First-principles data

Calculations on tetragonal Ge1 Ni1 Ru1 Si1 Sr1 (P-4m2) (2/2 superlattice) with PBEsol yield a ΔH_f of -0.58 eV per atom.
With BEEF-vdW, we obtain for orthorhombic Ba1 Ca1 Cu1 Li1 O4 (Pmm2) (2/2 superlattice) (remark: doubtful: it includes the strain energy of another functional's geometry) a ΔH_f of -1.94 eV per atom.
Calculations on orthorhombic Au1 Cs1 Hg1 Te2 (Cmme) with r²SCAN yield a ΔH_f of -0.57 eV per atom.
With HSE06, we obtain for trigonal Cd2 K1 Na1 Sb2 (P-3m1) (remark: doubtful: it includes the strain energy of another functional's geometry) a ΔH_f of -0.42 eV per atom.
With SCAN+rVV10, we obtain for cubic Ge1 Ti3 (Pm-3n) (remark: doubtful: it includes the strain energy of another functional's geometry) a ΔH_f of -0.47 eV per atom.
With PBEsol, we obtain for orthorhombic As2 Ir2 La1 Y1 (Imm2) (1/1 superlattice) a ΔH_f of -0.98 eV per atom.
Calculations on orthorhombic ordered GeAs0.5P0.5 (Amm2) (3/3 superlattice) with PBEsol yield a ΔH_f of 0.01 eV per atom.
Calculations on hexagonal Cu3 Ni3 Sn2 (P-6m2) (1/1 superlattice) with PBEsol yield a ΔH_f of -0.13 eV per atom.
Calculations on orthorhombic Ge1 N2 Sn1 Ti6 (Amm2) (1/1 superlattice) with OFR2 (remark: doubtful: it includes the strain energy of another functional's geometry) yield a ΔH_f of -1.17 eV per atom.
With SevenNet-l3i5 (machine-learned potential), we obtain for TaMoRh2 (P4/mmm) (1 + 1 superlattice) a ΔH_f of -0.27 eV per atom.
With PBEsol, we obtain for orthorhombic Hf1 Rh3 Zr2 (Immm) a ΔH_f of -0.85 eV per atom.
With HSE06, we obtain for wolframite-type InVO4 (P2/c) a ΔH_f of -2.07 eV per atom.
Calculations on BaSr3In4P4 (I4mm) with PBEsol yield a ΔH_f of -0.70 eV per atom.
With TPSS, we obtain for tetragonal Mg1 Pt2 Ta1 (P4/mmm) a ΔH_f of -0.72 eV per atom.
Calculations on Ta2Mo2CoIrRh2 (Pmmm) (2 + 2 superlattice) with r2SCAN+rVV10 yield a ΔH_f of -0.28 eV per atom.
Calculations on Cu6SiGe (P21/m) (2 + 2 superlattice) with r²SCAN yield a ΔH_f of -0.02 eV per atom.
With r²SCAN, we obtain for tetragonal Co2 Fe1 Pd3 Pt2 (I4mm) (1/1 superlattice) (remark: doubtful: it includes the strain energy of another functional's geometry) a ΔH_f of -0.09 eV per atom.
Calculations on SrCaGe2N2 (P21/m) (2 + 2 superlattice) with vdW-DF3-opt1 yield a ΔH_f of -0.81 eV per atom.
With PET-OMat-S (machine-learned potential), we obtain for tetragonal Fe1 Ni1 Pt1 V1 (P4/mmm) (1/1 superlattice) a ΔH_f of -0.27 eV per atom.
With AM05, we obtain for LiHg2InS4 (I-4) (remark: doubtful: it includes the strain energy of another functional's geometry) a ΔH_f of -0.61 eV per atom.
With PBEsol, we obtain for orthorhombic Cr2 Rh3 Ru3 Zn4 (Pmmm) (2/2 superlattice) a ΔH_f of -0.09 eV per atom.
Calculations on hexagonal Br4 H2 Lu1 Sc1 (P-6m2) (1/1 superlattice) with PET-OMAD-S+D3(BJ) (machine-learned potential) yield a ΔH_f of -1.60 eV per atom.
With HSE06, we obtain for TaV2 Laves phase (Fd-3m) a ΔH_f of -0.17 eV per atom.
With LDA, we obtain for trigonal Ag2 Ca1 P2 Sr1 (P-3m1) a ΔH_f of -0.86 eV per atom.